Task: estimate the HSE06 hybrid DFT result for Ga2Al2PAs3 (Cm, no. 8).
Answer: calculated largest gap near EF 1.988 eV and calculated gap between the highest occupied and lowest unoccupied levels 1.988 eV

Q: What does MACE-MPA-0 (machine-learned potential) give for Hf substituting for Ca in Ca2Pt7GaSi3 (I-4m2) (1 in 4)?
A: The energy of substitution is 0.48 eV.

Q: What does DFT (PBEsol) give for Nb-site Zr (6-fold site) in Nb3Si2 (P4/mbm, no. 127) (1 in every 18 substituted)?
A: The energy of substitution is -0.55 eV.

Q: What does r2SCAN meta-GGA give for N-site B (next to 3 Hf and 3 Sc) in Sc5Hf3N8 (R-3m, no. 166) (1 in every 16 substituted)?
A: The length of lattice vector a is 6.406 Å, the c-axis lattice parameter is 15.69 Å, the average nearest-neighbor distance at the 6-coordinate dopant site is 2.274 Å and the relative change in mean atomic volume is 1.619 %.

Q: What does r2SCAN meta-GGA give for Pt-site Zn in MnPtCu2 (P4/mmm, no. 123) (1 in every 8 substituted)?
A: The average DOS within approximately ±0.4 eV of the Fermi level is 0.334 states/eV per atom, the spin polarization ratio near the Fermi energy is -29.84 %, the total spin magnetic moment of the cell is 36.72 Bohr magnetons and the maximum site-projected spin moment is 4.161 Bohr magnetons.

Q: What does MS-B86bl give for the neutral Fe vacancy in Fe2CoAl4 (I4/mmm, no. 139) (28-atom supercell, referenced to the pure elements) (remark: doubtful: it includes the strain energy of another functional's geometry)?
A: The formation enthalpy is 0.74 eV.

Q: What does HSE06 hybrid DFT give for CoAuCuSn3 (10-10) (P-3m1, no. 164) (thickness t = 10.6 Å)?
A: The calculated E_gap is 0.00 eV.

Q: What does r2SCAN+rVV10 give for Bi substituting for Te in K2SnSeTe (P21/m) (25% Bi) (remark: doubtful)?
A: The total spin magnetic moment of the cell is 0.977 Bohr magnetons and the maximum site-projected spin moment is 0.146 Bohr magnetons.

Task: estimate the SevenNet-l3i5 (machine-learned potential) result for Cr substituting for V in V2MoSi (P42/mmc) (1 in 16).
Answer: energy of substitution 0.00 eV

Q: What does DFT (PBEsol) give for Ba2AuO2I (R-3m)?
A: The atomic volume is 27.8 Å^3/atom.

Task: estimate the HSE06 hybrid DFT result for Hf3Co2Au3 (P-62m).
Answer: average DOS within approximately ±0.4 eV of the Fermi level 0.440 states/eV per atom

Q: What does HSEsol give for a neutral Mo vacancy in Zr2MoAu (P4/mmm) (32-atom cell)?
A: The average DOS within approximately ±0.4 eV of the Fermi level is 0.622 states/eV per atom.

Q: What does HSE06 hybrid DFT give for Pb2STe (11-20) (R3m, no. 160) (thickness t = 8.5 Å)?
A: The calculated direct band gap is 1.971 eV.

Q: What does r2SCAN meta-GGA give for the (111) surface plane of cesium hexabromouranate(IV) (Fm-3m, no. 225) (thickness t = 12.7 Å) (remark: doubtful: it includes the strain energy of another functional's geometry)?
A: The surface energy γ is -0.05 J/m².

Task: estimate the r2SCAN meta-GGA result for a neutral Ir-on-Hf antisite in ScHfIrCo (F-43m) (32-atom cell, from the pure elements).
Answer: formation enthalpy 1.94 eV

Q: What does DFT (PBEsol) give for PuRu (Pm-3m, no. 221) (remark: doubtful)?
A: The total magnetic moment per atom is 2.19 Bohr magnetons per atom.

Q: What does r2SCAN+D3(BJ) give for Y-site Ca in tetragonal double perovskite barium yttrium tantalate (1 in every 4 substituted)?
A: The total spin magnetic moment of the cell is 0.993 Bohr magnetons and the maximum site-projected spin moment is 0.064 Bohr magnetons.

Q: What does DFT-LDA give for a neutral Li interstitial in Sn4GeSe10 (P-3m1) (45-atom cell, from the pure elements) (remark: doubtful: it includes the strain energy of another functional's geometry)?
A: The formation enthalpy is -1.98 eV.

Q: What does r2SCAN meta-GGA give for Li substituting for Hg (next to 4 S) in Cd3Hg3S5Te (Cm) (1 in 9)?
A: The length of lattice vector a is 7.338 Å, the b-axis lattice constant is 12.64 Å, the c-axis lattice parameter is 6.931 Å, the average nearest-neighbor distance at the 4-coordinate dopant site is 2.485 Å and the relative change in mean atomic volume is -1.367 %.

Q: What does PET-OMat-S (machine-learned potential) give for ScAuAg (I4mm)?
A: The C44 is 52.26 GPa and the Poisson's ratio (Voigt–Reuss–Hill average) is 0.315.

Q: What does r2SCAN meta-GGA give for AlFe26 (Fm-3m)?
A: The length of lattice vector a is 10.96 Å.

Q: What does r2SCAN meta-GGA give for Mg2GdNi9 (R-3m)?
A: The average DOS within approximately ±0.4 eV of the Fermi level is 0.879 states/eV per atom, the spin polarization ratio near the Fermi energy is -38.55 % and the maximum site-projected spin moment is 6.755 Bohr magnetons.

Task: estimate the HSEsol result for Pd6Sb2P (P-62m, no. 189).
Answer: calculated E_gap 0.00 eV

Task: estimate the r2SCAN meta-GGA result for the (100) surface of FePd2Cu (I4/mmm) (3.9 Å film).
Answer: total magnetic moment per atom 0.99 Bohr magnetons per atom